Simulation summary

Formula; Symmetry; Functional; Result
Ga₃RhSc₃; C2/m; DFT (r2SCAN); "4p orbital population per Ga atom (occupied states) 2.6; Ga 4p-band center vs. EF (occupied states) -2.35 eV"
TlCrWO6; P312; r2SCAN+U; "6s orbital population per Tl atom (occupied states) 0.7; mean energy of the filled thallium 6s states measured from the valence band edge -6.34 eV; 6p orbital population per Tl atom (occupied states) 0.6; mean energy of the filled thallium 6p states measured from the valence band edge -4.55 eV; 3d orbital population per Cr atom (occupied states) 4.1; mean energy of the filled chromium 3d states measured from the valence band edge -2.14 eV"
ReP₂H₈Br₆; Fm-3m; r2SCAN+rVV10; "5d orbital population per Re atom (occupied states) 5.1; mean energy of the filled rhenium 5d states measured from the valence band edge -2.69 eV; 3p orbital population per P atom (occupied states) 3.1; mean energy of the filled phosphorus 3p states measured from the valence band edge -6.11 eV; 1s orbital population per H atom (occupied states) 0.7; mean energy of the filled hydrogen 1s states measured from the valence band edge -6.12 eV"
Zn₂MnRa₂As₂O₂; I4/mmm; DFT (r2SCAN); "3d orbital population per Mn atom (occupied states) 5.2; Mn 3d-band center vs. EF (occupied states) -4.15 eV; 3d orbital population per Zn atom (occupied states) 10; Zn 3d-band center vs. EF (occupied states) -8.18 eV; 4s orbital population per As atom (occupied states) 1.8; As 4s-band center vs. EF (occupied states) -11.62 eV"
MgAu2Al; P63/mmc; DFT (r2SCAN); "5d orbital population per Au atom (occupied states) 9.7; Au 5d-band center vs. EF (occupied states) -5.47 eV; 3p orbital population per Al atom (occupied states) 2.7; Al 3p-band center vs. EF (occupied states) -3.83 eV"
MnPtCuGa; F-43m; DFT (r2SCAN); "3d orbital population per Mn atom (occupied states) 5.6; Mn 3d-band center vs. EF (occupied states) -3.26 eV; 5d orbital population per Pt atom (occupied states) 9.1; Pt 5d-band center vs. EF (occupied states) -3.88 eV; 3d orbital population per Cu atom (occupied states) 9.7; Cu 3d-band center vs. EF (occupied states) -2.99 eV"
ordered Mg₀.₇₅Cd₀.₂₅S; P-43m; DFT (r2SCAN); "4d orbital population per Cd atom (occupied states) 10; mean energy of the filled cadmium 4d states measured from the valence band edge -6.95 eV; 3p orbital population per S atom (occupied states) 5.4; mean energy of the filled sulfur 3p states measured from the valence band edge -1.43 eV"
ordered In₀.₅Al₀.₅As; R3m; r2SCAN+rVV10; "4p orbital population per As atom (occupied states) 3.8; mean energy of the filled arsenic 4p states measured from the valence band edge -2.76 eV"
Ni₂MnGe₃; Cmmm; DFT (r2SCAN); "3d orbital population per Mn atom (occupied states) 5.8; Mn 3d-band center vs. EF (occupied states) -2.81 eV; 3d orbital population per Ni atom (occupied states) 8.9; Ni 3d-band center vs. EF (occupied states) -2.49 eV; 4s orbital population per Ge atom (occupied states) 1.5; Ge 4s-band center vs. EF (occupied states) -9.16 eV"
GeSiO4; I-4; DFT (r2SCAN); "2p orbital population per O atom (occupied states) 5.1; mean energy of the filled oxygen 2p states measured from the valence band edge -1.98 eV"
GaAuY; Imm2; DFT (r2SCAN); "4d orbital population per Y atom (occupied states) 2.0; Y 4d-band center vs. EF (occupied states) -2.74 eV; 5d orbital population per Au atom (occupied states) 9.5; Au 5d-band center vs. EF (occupied states) -5.24 eV; 4s orbital population per Ga atom (occupied states) 1.2; Ga 4s-band center vs. EF (occupied states) -6.79 eV"
Hg3BeTe4; P-43m; r2SCAN+rVV10; "5d orbital population per Hg atom (occupied states) 10; mean energy of the filled mercury 5d states measured from the valence band edge -6.94 eV; 5s orbital population per Te atom (occupied states) 1.8; mean energy of the filled tellurium 5s states measured from the valence band edge -11.26 eV; 5p orbital population per Te atom (occupied states) 4.7; mean energy of the filled tellurium 5p states measured from the valence band edge -2.48 eV"
TlCeP2Se6; P21/c; r2SCAN+rVV10; "6s orbital population per Tl atom (occupied states) 2.0; mean energy of the filled thallium 6s states measured from the valence band edge -4.34 eV; 6p orbital population per Tl atom (occupied states) 0.9; 5d orbital population per Ce atom (occupied states) 1.7; 4f orbital population per Ce atom (occupied states) 1.2; mean energy of the filled cerium 4f states measured from the valence band edge -0.15 eV"
half-Heusler NiDySb; -; DFT (r2SCAN); "5d orbital population per Dy atom (occupied states) 2.4; mean energy of the filled dysprosium 5d states measured from the valence band edge -2.61 eV; 3d orbital population per Ni atom (occupied states) 8.9; mean energy of the filled nickel 3d states measured from the valence band edge -1.77 eV; 5s orbital population per Sb atom (occupied states) 1.5; mean energy of the filled antimony 5s states measured from the valence band edge -9.91 eV"
YAuGa4; Cmcm; DFT (r2SCAN); "4p orbital population per Ga atom (occupied states) 2.1; Ga 4p-band center vs. EF (occupied states) -4.04 eV"
C₂₆H₂₇NO₄; P1; r2SCAN+rVV10; "2p orbital population per N atom (occupied states) 3.4; mean energy of the filled nitrogen 2p states measured from the valence band edge -3.87 eV"
In₃RhY₃Ge₂; P-62m; DFT (r2SCAN); "5p orbital population per In atom (occupied states) 2.1; In 5p-band center vs. EF (occupied states) -3.58 eV; 4s orbital population per Ge atom (occupied states) 1.3; Ge 4s-band center vs. EF (occupied states) -9.19 eV; 4p orbital population per Ge atom (occupied states) 3.1; Ge 4p-band center vs. EF (occupied states) -3.11 eV"
Al₂₀V₂Pr; Fd-3m; DFT (r2SCAN); "5d orbital population per Pr atom (occupied states) 2.8; Pr 5d-band center vs. EF (occupied states) -3.16 eV; 3d orbital population per V atom (occupied states) 4.3; V 3d-band center vs. EF (occupied states) -2.14 eV; 3p orbital population per Al atom (occupied states) 2.1; Al 3p-band center vs. EF (occupied states) -4.30 eV"
KLu(C₂O₄)₂·4H₂O; I4₁/a; r2SCAN+rVV10; "1s orbital population per H atom (occupied states) 0.4; mean energy of the filled hydrogen 1s states measured from the valence band edge -6.05 eV; 2p orbital population per C atom (occupied states) 1.9; mean energy of the filled carbon 2p states measured from the valence band edge -6.20 eV; 2p orbital population per O atom (occupied states) 4.8; mean energy of the filled oxygen 2p states measured from the valence band edge -3.00 eV"
ordered ZnTe₀.₅Se₀.₅; P-4m2; r2SCAN+rVV10; "3d orbital population per Zn atom (occupied states) 10; mean energy of the filled zinc 3d states measured from the valence band edge -6.81 eV; 5s orbital population per Te atom (occupied states) 1.9; mean energy of the filled tellurium 5s states measured from the valence band edge -11.12 eV; 5p orbital population per Te atom (occupied states) 5.1; mean energy of the filled tellurium 5p states measured from the valence band edge -2.35 eV"
Au₄CoSc₅; P4/mmm; DFT (r2SCAN); "3d orbital population per Sc atom (occupied states) 1.9; Sc 3d-band center vs. EF (occupied states) -2.27 eV; 3d orbital population per Co atom (occupied states) 7.8; Co 3d-band center vs. EF (occupied states) -2.05 eV; 5d orbital population per Au atom (occupied states) 9.6; Au 5d-band center vs. EF (occupied states) -5.25 eV"
Rb2MnV2O7; P42/mnm; r2SCAN+U; "4p orbital population per Rb atom (occupied states) 6.0; mean energy of the filled rubidium 4p states measured from the valence band edge -9.41 eV; 3d orbital population per Mn atom (occupied states) 5.1; mean energy of the filled manganese 3d states measured from the valence band edge -2.04 eV; 3d orbital population per V atom (occupied states) 2.9; mean energy of the filled vanadium 3d states measured from the valence band edge -3.92 eV"
ZnAu₂Ag₂Cu; Pmc2₁; DFT (r2SCAN); "3d orbital population per Zn atom (occupied states) 10; Zn 3d-band center vs. EF (occupied states) -7.75 eV"
RuLaGe₂Si; I4mm; DFT (r2SCAN); "4s orbital population per Ge atom (occupied states) 1.4; Ge 4s-band center vs. EF (occupied states) -8.55 eV; 4p orbital population per Ge atom (occupied states) 2.6; Ge 4p-band center vs. EF (occupied states) -3.31 eV; 3p orbital population per Si atom (occupied states) 2.6; Si 3p-band center vs. EF (occupied states) -3.19 eV"